Calculations on rhombohedral bismuth zinc oxide BiZnO3 (space group No. 146) with r²SCAN yield a refractive index n⊥ for polarisation normal to c of 2.595 and a refractive index for light polarized along the c axis of 2.435.
Calculations on hexagonal erbium nickel gallium sulfide Er3NiGaS7 (space group No. 173) with r²SCAN yield a u_rms,∥c(S, 298 K) of 0.086 Å and an rms displacement of S perpendicular to c at 298 K of 0.088 Å.
With r²SCAN, we obtain for LaAgOSe (space group P4/nmm) a strongest infrared line wavenumber of 288 cm^-1, a maximum IR mode intensity of 1449 km/mol, a sum of IR intensities of 2732 km/mol and a maximum polar LO phonon wavenumber of 524 cm^-1.
Calculations on orthorhombic Cu2NiSiS4 (space group No. 42) (absolute temperature 600 K) with r²SCAN yield a lattice contribution to the thermal conductivity parallel to a of 3.5 W/(m·K), a κL along b of 3.2 W/(m·K) and a κL,c of 3.2 W/(m·K).
Calculations on As 3d core electrons in tetragonal BeZnGe2As4 (space group No. 82) (reference: arsenic, in space group 166) with r²SCAN yield a binding energy with respect to the top of the valence band of 40.71 eV, a core-level binding energy shift of -0.99 eV, an initial-state contribution to the core-level shift of -1.28 eV and a core-level shift due to final-state effects of 0.29 eV.
Calculations on Ge2SiAs3 (space group C2/m) with r2SCAN+rVV10 yield an enthalpy of formation of -0.07 eV/atom.
Calculations on tetragonal tantalum vanadium oxide TaVO4 (space group No. 109) with r2SCAN+U yield an E_hull of 0.0 meV/atom, a D_calc of 7.38 g/cm3 and a formation energy per atom including spin-orbit coupling of -2.956 eV/atom.
Calculations on tetragonal Nd2MoO6 (space group No. 142) (absolute temperature 600 K) with r²SCAN yield a phonon frequency below which 50% of the heat is carried of 88 cm^-1 and a phonon frequency below which 90% of the heat is carried of 504 cm^-1.